At the r²SCAN level, Y substituting for Ga in CuAu-type InGaAs2 (In and Ga in alternate (001) planes (the real alloy is mostly random), charge 0, atom: As with 1 Ga at 2.44 Å, 2 In at 2.61 Å and 1 Y at 2.75 Å, 2.7 Å from the defect) shows a ground-state Bader charge of As of -0.98 e and a defect-induced change in the Bader charge on arsenic of -0.29 e. According to r²SCAN, interstitial N in cubic GaAs (q = -1) has a Bader effective charge of an individual As atom at a distance of 1.8 Å from the defect center of 0.00 e, a Ga Bader charge (mean of 2 atoms, 1.9 Å from defect centre) of 0.94 e, an As Bader charge (mean of 3 atoms, 3.4 Å from defect centre) of -0.67 e, a Ga Bader charge (mean of 2 atoms, 3.4 Å from defect centre) of 0.61 e, a Bader effective charge of an individual As atom at a distance of 3.5 Å from the defect center of -0.67 e and a Ga Bader charge (mean of 2 atoms, 3.8 Å from defect centre) of 0.67 e. At the r2SCAN (VASP) level, As on Ge's site at the coherent twin boundary on (111) in Ge in Fd-3m (charge 0, with its carrier, as in a heavily doped crystal) shows a Q_Bader(As), site nearest the fault plane of -0.4 e, a d_min(As–Ge) at the site closest to the fault plane of 2.507 Å, an off-center displacement of As at the site closest to the fault plane of 0.00 Å, a Bader charge of As far from the fault of -0.4 e, a smallest arsenic–germanium separation well away from the fault of 2.507 Å and a distance of the As atom from its ideal site in the bulk-like region far from the fault of 0.00 Å. At the r²SCAN level, As on Te's site at the intrinsic stacking fault on (111) in CdTe in F-43m (charge -1) shows a Q_Bader(As), site nearest the fault plane of -0.75 e, a distance between arsenic and its closest atom, for As on the site nearest the fault plane of 2.584 Å, a Bader charge of As far from the fault of -0.74 e and a dNN(As) far from the fault of 2.581 Å. According to r²SCAN, As substituting for Ge in rutile GeO2 in No. 136 (charge -1, atom: As with 6 O at 2.02 to 2.03 Å, part of the defect) has a ground-state Bader charge of As of 1.92 e. At the r²SCAN level, B substituting for Ga next to As substituting for N in wurtzite GaN in No. 186 (charge 0, atom: As with 1 B at 2.02 Å and 3 Ga at 2.28 Å, part of the defect) shows a ground-state Bader charge of As of -0.88 e. At the r²SCAN level, Ge substituting for Si next to As substituting for Si in α-quartz SiO2 in No. 154 (charge +1, atom: As with 4 O at 1.68 Å, part of the defect) shows a ground-state Bader charge of As of 2.83 e. According to r²SCAN, a vacant As site in B3 AlAs (charge -1, atom: As with 4 Al at 2.44 to 2.48 Å, 4.0 Å from the defect) (remark: the vacancy's electrons may be shared out unevenly) has a ground-state Bader charge of As of -1.99 e and a defect-induced change in the Bader charge on arsenic of 0.00 e. According to r2SCAN (VASP), substitutional As on the Sb site at the (111) intrinsic stacking fault in AlSb in No. 216 (q = 0) has a Q_Bader(As), site nearest the fault plane of -2.0 e, a d_min(As–Al) at the site closest to the fault plane of 2.522 Å, an off-center displacement of As at the site closest to the fault plane of 0.00 Å, a Bader charge of As far from the fault of -2.0 e, a smallest arsenic–aluminum separation well away from the fault of 2.519 Å and a distance of the As atom from its ideal site in the bulk-like region far from the fault of 0.00 Å. According to r²SCAN, As on O's site in monoclinic HfO2 in P21/c (charge -1, on the O site with 3 Hf at 2.04 to 2.14 Å, atom: As with 5 Hf at 2.43 to 3.07 Å and 8 O at 2.73 to 3.07 Å, part of the defect) has a ground-state Bader charge of As of -1.24 e. According to r²SCAN, As substituting for O in alpha-Al2O3 in No. 167 (charge +1, atom: As with 1 O at 1.98 Å and 3 Al at 2.21 to 2.27 Å, part of the defect) has a ground-state Bader charge of As of -0.88 e. At the r²SCAN level, As substituting for O in β-Ga2O3 (charge +1, on the O site with 3 Ga at 1.84 to 1.94 Å, atom: As with 1 O at 1.94 Å and 3 Ga at 2.28 to 2.29 Å, part of the defect) shows a ground-state Bader charge of As of -0.01 e. At the r²SCAN level, As substituting for O in monoclinic ZrO2 (charge +1, on the O site with 3 Zr at 2.05 to 2.16 Å, atom: As with 2 O at 1.97 to 2.48 Å and 4 Zr at 2.54 to 2.79 Å, part of the defect) shows a ground-state Bader charge of As of -0.29 e. At the r²SCAN level, As substituting for Si in β-Si3N4 (charge -1, atom: As with 3 N at 1.86 to 1.90 Å, part of the defect) shows a ground-state Bader charge of As of 1.42 e. At the r²SCAN level, substitutional As on the Cu site at the (111) intrinsic stacking fault in Cu in No. 225 shows a Q_Bader(As), site nearest the fault plane of -0.38 e, a distance between arsenic and its closest atom, for As on the site nearest the fault plane of 2.561 Å, a Bader charge of As far from the fault of -0.38 e, a dNN(As) far from the fault of 2.56 Å and a relaxation volume far from the fault of 5.1 Å³. At the PBEsol level, cleavage through a sheet of As on Co sites in the (0001) plane of Co in P63/mmc (4.78 As per nm² or 1 per 4 primitive cells of the plane, neutral cell, cut between atomic planes 1.98 Å apart, with As in the crystal before cleaving) shows a Bader charge on As of -0.16 e, a closest As-Co contact of 2.457 Å, a local magnetic moment on As of 0.07 Bohr magnetons and a sheet-normal dilatation of 0.06 Å. At the r²SCAN level, substitutional As on the Si site at the (111) extrinsic stacking fault in SiC in No. 216 (q = +1) shows a Q_Bader(As), site nearest the fault plane of 1.41 e, a distance between arsenic and its closest atom, for As on the site nearest the fault plane of 1.923 Å, a Bader charge of As far from the fault of 1.38 e and a dNN(As) far from the fault of 1.927 Å. At the r²SCAN level, arsenic on a carbon site at a coherent twin boundary (CTB) on (111) in C in No. 227 (q = +1) shows a Q_Bader(As), site nearest the fault plane of 1.69 e, a distance between arsenic and its closest atom, for As on the site nearest the fault plane of 1.766 Å, a Bader charge of As far from the fault of 1.72 e and a dNN(As) far from the fault of 1.763 Å. At the r²SCAN level, As on Pt's site at the intrinsic stacking fault on (111) in Pt in Fm-3m shows a Q_Bader(As), site nearest the fault plane of 0.51 e, a distance between arsenic and its closest atom, for As on the site nearest the fault plane of 2.596 Å, a Bader charge of As far from the fault of 0.51 e, a dNN(As) far from the fault of 2.634 Å and a relaxation volume far from the fault of 1.2 Å³. According to r²SCAN, As on In's site in zinc-blende InP in F-43m (charge +2, atom: As with 4 P at 2.37 Å, part of the defect) has a ground-state Bader charge of As of 0.28 e.